First-principles data

Formula & Space group & Case & Functional & Remark & Result \\
\hline
trigonal AlSc₂N₃ & P3̄m1 & +2.4% biaxial strain in the (0001) plane, other dimensions held & PBEsol & - & elastic strain energy 19.86 meV atom⁻¹; average in-plane normal stress (+ tensile, − compressive) 12.48 GPa \\
rhombohedral Ga₂InBP₄ & R3m & +1% biaxial strain in the (0001) plane & PBEsol & - & elastic strain energy 2.081 meV atom⁻¹; average in-plane normal stress (+ tensile, − compressive) 1.715 GPa \\
chalcopyrite InAgSe₂ & I4̄2d & +1.5% biaxial strain in the (110) plane & LDA & - & elastic strain energy 2.855 meV atom⁻¹; average in-plane normal stress (+ tensile, − compressive) 1.127 GPa \\
orthorhombic BiBa₄AsO₈ & Cmmm & -1.5% uniaxial strain along [100] & PBEsol & - & elastic strain energy 1.465 meV atom⁻¹; uniaxial stress (tension positive) -1.921 GPa \\
Zn5S3Te2 & C2 & -3% uniaxial strain along [010] & PET-OMat-S (machine-learned potential) & - & elastic strain energy 3.070 meV atom⁻¹; uniaxial stress (tension positive) -1.360 GPa \\
monoclinic CdRbClBr₂ & P2₁/m & +1.5% biaxial strain in the (001) plane, other dimensions held & r2SCAN & - & elastic strain energy 1.664 meV atom⁻¹; average in-plane normal stress (+ tensile, − compressive) 0.521 GPa \\
tetragonal ordered Ge₀.₂₅Si₀.₇₅ & P4̄m2 & +0.8% uniaxial strain along [100] & Tersoff (force field) & - & elastic strain energy 0.582 meV atom⁻¹; uniaxial stress (tension positive) 1.139 GPa \\
rock-salt PbSe & Fm-3m & +2.4% biaxial strain in the (110) plane, other dimensions held & GFN1-xTB (tight binding) & - & elastic strain energy 20.25 meV atom⁻¹; average in-plane normal stress (+ tensile, − compressive) 4.939 GPa \\
orthorhombic ordered Mg₀.₄Cd₀.₆S & Imm2 & -1% biaxial strain in the (100) plane & r2SCAN+D3(BJ)-ATM & - & elastic strain energy 1.366 meV atom⁻¹; average in-plane normal stress (+ tensile, − compressive) -0.907 GPa \\
tetragonal AlRu₃Ti₂ & P4/mmm & +3.6% biaxial strain in the (001) plane, other dimensions held & PBEsol & - & elastic strain energy 56.04 meV atom⁻¹; average in-plane normal stress (+ tensile, − compressive) 16.56 GPa \\
orthorhombic Sn₂Ni₃Cu₃ & Fmmm & +1.5% biaxial strain in the (100) plane & PET-OMat-S (machine-learned potential) & - & elastic strain energy 1.859 meV atom⁻¹; average in-plane normal stress (+ tensile, − compressive) 1.453 GPa \\
Li5CuO4 & C2/m & -1.5% biaxial strain in the (100) plane, other dimensions held & PBEsol+U & - & elastic strain energy 2.654 meV atom⁻¹; average in-plane normal stress (+ tensile, − compressive) -3.121 GPa \\
B1 BaO & - & +1.2% biaxial strain in the (001) plane & r2SCAN & - & elastic strain energy 2.647 meV atom⁻¹; average in-plane normal stress (+ tensile, − compressive) 1.602 GPa \\
AgAl4 & R-3m & -1% uniaxial strain along [11-20] & PET-OMAD-S (machine-learned potential) & - & elastic strain energy 0.497 meV atom⁻¹; uniaxial stress (tension positive) -0.995 GPa \\
rhombohedral ZrCaN₂ & R3̄m & +0.5% biaxial strain in the (0001) plane & AM05 & - & elastic strain energy 0.759 meV atom⁻¹; average in-plane normal stress (+ tensile, − compressive) 2.095 GPa \\
anatase (TiO₂) & - & +1% biaxial strain in the (100) plane & GFN1-xTB (tight binding) & - & elastic strain energy 0.698 meV atom⁻¹; average in-plane normal stress (+ tensile, − compressive) 1.071 GPa \\
monoclinic ordered NbAs₀.₅P₀.₅ & Pc & +1.8% shear strain between [100] and [010] & HSE06 & - & elastic strain energy 1.551 meV atom⁻¹; shear stress component 1.696 GPa \\
monoclinic Hf₂ZrCaO₇ & C2 & +1% biaxial strain in the (001) plane & r2SCAN & - & elastic strain energy 1.837 meV atom⁻¹; average in-plane normal stress (+ tensile, − compressive) 1.890 GPa \\
AgCuIn2Te4 & I-42m & +2% biaxial strain in the (001) plane & PET-OMat-S (machine-learned potential) & - & elastic strain energy 3.482 meV atom⁻¹; average in-plane normal stress (+ tensile, − compressive) 0.837 GPa \\
orthorhombic BaAsF & Cmcm & -1% biaxial strain in the (001) plane & r2SCAN & - & elastic strain energy 1.672 meV atom⁻¹; average in-plane normal stress (+ tensile, − compressive) -1.102 GPa \\
tetragonal WTaGeSi₃ & P4mm & -0.8% biaxial strain in the (100) plane & PET-MAD-S 1.6 (machine-learned potential) & - & elastic strain energy 2.209 meV atom⁻¹; average in-plane normal stress (+ tensile, − compressive) -3.215 GPa \\
monoclinic Fe₂RuOsP₈ & C2/m & +1% uniaxial strain along [001] & SevenNet-0+D3(BJ) (machine-learned potential) & - & elastic strain energy 0.864 meV atom⁻¹; uniaxial stress (tension positive) 2.180 GPa \\
trigonal Ag₃PO₄ & P3̄m1 & +0.5% uniaxial strain along [11-20] & r2SCAN+D4 & - & elastic strain energy 0.076 meV atom⁻¹; uniaxial stress (tension positive) 0.354 GPa \\
cubic antiperovskite Mg₃NSb & - & +1.6% biaxial strain in the (001) plane & SevenNet-0 (machine-learned potential) & - & elastic strain energy 3.070 meV atom⁻¹; average in-plane normal stress (+ tensile, − compressive) 1.803 GPa \\
Cu2HgZrSe2Te2 & Fmm2 & +2% biaxial strain in the (100) plane, other dimensions held & PET-OMat-S (machine-learned potential) & - & elastic strain energy 7.373 meV atom⁻¹; average in-plane normal stress (+ tensile, − compressive) 2.022 GPa \\
Ba2AuSb & Fm-3m & +4.5% biaxial strain in the (001) plane, other dimensions held & LDA & - & elastic strain energy 35.84 meV atom⁻¹; average in-plane normal stress (+ tensile, − compressive) 3.712 GPa \\
monoclinic TeSe₂ & C2 & +1.6% uniaxial strain along [010] & optPBE-vdW & doubtful: it relaxed to a cell whose proportions differ from the given one's by over 8% & elastic strain energy 0.314 meV atom⁻¹; uniaxial stress (tension positive) 0.240 GPa \\
tetragonal ordered AlP₀.₅As₀.₅ & P4̄m2 & +2.4% uniaxial strain along [001], other dimensions held & r2SCAN & - & elastic strain energy 4.879 meV atom⁻¹; uniaxial stress (tension positive) 3.004 GPa \\
tetragonal GeSi₂ & I4₁/amd & +2.4% biaxial strain in the (001) plane & GFN1-xTB (tight binding) & - & elastic strain energy 9.146 meV atom⁻¹; average in-plane normal stress (+ tensile, − compressive) 2.596 GPa \\
Mg2ZnO3 & Immm & +3.6% shear strain between [010] and [100] & PBEsol & - & elastic strain energy 4.747 meV atom⁻¹; shear stress component 4.449 GPa \\
cubic BN & F4̄3m & +2.25% shear strain between [110] and [001] & PBEsol & - & elastic strain energy 4.218 meV atom⁻¹; shear stress component 10.25 GPa \\
B20 RuSi & - & +0.5% uniaxial strain along [110] & PBEsol & - & elastic strain energy 0.300 meV atom⁻¹; uniaxial stress (tension positive) 1.495 GPa \\